First-principles data

At the HSE06 level, a Ge3≡Ge• dangling bond near the Al2O3/Ge(001) interface (0.5 Å deep in Ge, interface 2, bottom Ge(001)/Al2O3 interface) (remark: one site in one model; this method failed its lab check on Si and SiC) shows a (0/-1) charge transition level above the Ge VBM of 0.07 eV, an E_CBM(Ge) − ε(0/-1) of 0.59 eV, a Fermi level above the amorphous Al2O3 VBM at which charge states 0 and -1 have equal formation energy of 2.33 eV and a (0/-1) charge transition level below the CBM of amorphous Al2O3 of 3.11 eV.
At the PBEsol ΔSCF on r2SCAN+rVV10 geometries level, an O atom (bonded to C, and to 2 W of the surface; one of 2 alike) of intact adsorbed Mo(CO)6 on clean (110) surface of tungsten (0.88 nm⁻² coverage) (remark: not checked against measurements; at best metastable, as a reacted form is lower) shows an O 1s binding energy plus the adsorbate-free surface's work function, minus the 1s binding energy of O bonded to C in gaseous hexacarbonylmolybdenum of -3.29 eV.
At the r2SCAN level, the Si-O pair (Si_Al–O_i) in sapphire (Al2O3) (defect charge of -1) (remark: such values missed their lab check) shows a mean initial-state O 1s binding energy shift of 2 atoms at 6.3 Å from the defect centre, relative to the pristine crystal of -0.85 eV.
According to ωB97M-V//ωB97X-D3(BJ), gaseous Y(NH2)2 (name: diamidoyttrium) has a cation energy change on optimisation from the neutral molecule's geometry of -0.11 eV and an anion relaxation energy (E_relaxed − E_neutral geometry) of -0.02 eV.
According to r2SCAN, an In atom (bonded to 5 O; 3.87 Å from the defect) at interstitial H (charge +1; as a hydroxyl; nearest metals Zn at 2.3 Å, In at 2.7 Å, In at 2.7 Å, In at 2.8 Å and Zn at 3.0 Å) in melt-quenched amorphous InGaZnO4 (quench rate 3 K/ps) (remark: such values missed their lab check, which had only other elements; a learned potential made the glass) has a C_Q (e²qQ/h) of ¹¹⁵In of -321 MHz and a quadrupole asymmetry parameter η of 0.27.
At the PBEsol on r2SCAN geometries level, Al migration by the vacancy mechanism in NiSi (Pnma) (on Si's site, paired with a vacancy of Si, axes b < a < c) (remark: not checked against measurements; an upper bound; activation energies built on it missed their lab check) shows an activation energy for migration in the [010] direction of 1.45 eV, an upper limit on the migration energy for diffusion in all three dimensions of 1.73 eV and an E_saddle,max (solute hops) − E_min (solute–vacancy pair) of 0.59 eV.
At the r2SCAN+rVV10 level, rutile-structured SnO2(110) after surface fluorination to 9.3 F/nm² (1.29 nm² surface cell) (remark: sensitive to the slab's thickness) shows an E_VBM − E_vac of the slab of -9.93 eV and a LUMO level of the slab relative to vacuum of -7.76 eV.
According to ωB97M-V//ωB97X-D3(BJ), gaseous C4F10 (name: decafluorobutane) (remark: probably too low, as the hole spreads too widely) has an IP_vert of 12.94 eV.
According to r2SCAN+rVV10, a free-standing (110) film of 3 cation layers cut from cubic (Fm-3m) HfO2 (bare, held to its symmetry) (remark: not checked against measurements; keeps its phase only while its symmetry is held) has an average bond length in cation layer 1 from the surface (averaged over both surfaces) of 2.119 Å and an average bond length in cation layer 2 from the surface (averaged over both surfaces) of 2.193 Å.
At the ωB97M-V//ωB97X-D3(BJ) level, gaseous BaBr (name: barium monobromide) shows a Ba 6s AO contribution to the ionized MO (vertical ionization) of 88 %, a residual weight of the vertically ionized orbital after projecting out the occupied free-atom shells of 10 % and an RMS radius of the orbital vacated by vertical ionization of 2.7 Å.
According to HSE06 band edges on the r2SCAN+rVV10 line-up, a shorted capacitor of polar (Pca21) Hf0.5Zr0.5O2 (001) between O-ended RuO2(100) electrodes (8 cation planes thick, ordered alloy, rutile RuO2 strained to fit the film, abrupt single-domain model, polarization counted from cubic fluorite) (remark: this method missed its lab check; sensitive to spin; the film became distorted at an interface) has a φ_Bn at the interface where P points from the electrode into the film of 4.16 eV, an electron Schottky barrier height with polarization pointing toward the interface of 2.54 eV, a hole Schottky barrier height with polarization pointing away from the interface of 1.58 eV and a hole injection barrier at the electrode to which the polarization points of 3.20 eV.
At the r2SCAN molecular dynamics level, the N recoil in Si3N4 (beta-Si3N4 lattice, 182 atoms, 0 K, site with 3 Si nearest neighbours and on no triad axis, knock-on direction ca. 3° off [-1010], at 55° to an outgoing bond vector, extrapolating to pass 0.5 Å from an N site after 4.1 Å) (remark: not checked against measurements) shows a displacement threshold energy E_d for creating a stable defect of any kind of 16.4 eV and a threshold displacement energy for Frenkel pair formation (not necessarily involving the struck atom) of 16.4 eV.